Calculated properties

Calculations on the Ni-Au-Cu-Sn compound NiAu2CuSn2 [#71] (uniaxial strain ∥ [001]: +0.75%) with DFT (r2SCAN) yield a lattice constant a of 3.936 Å, a lattice constant b of 4.194 Å, a lattice constant c of 12.82 Å, a density of 11.83 g/cm³, a mean distance to the nearest neighbour of 2.679 Å and a shortest distance from Ni to its first shell of neighbours of 2.724 Å.